We ran transition-state theory on optB88-vdW//r2SCAN+rVV10 (no better than guessing on published processes) on the initial uptake of trichloro(cyclopentadienyl)hafnium after the inhibitor bis(dimethylamino)dimethylsilane (100 Pa; a full layer wherever it stays) on bare W(110) vs. amorphous Si3N4 (4.3 nm⁻² NH2, 4.3 nm⁻² NH) (precursor at 10 Pa) (remark: r2SCAN+rVV10 missed its lab check on sticking probabilities; first steps on ideal surfaces, not a film's selectivity; one patch of a glass that a learned potential made; the slab has a lower form; this approach missed its lab check on selectivity; uptake on W(110) may be too high) and found that its log10 of the uptake rate on W(110) over that on Si3N4 (250 °C) is -13.1 and its log10 of the uptake rate on W(110) over that on Si3N4 (350 °C) is -10.7.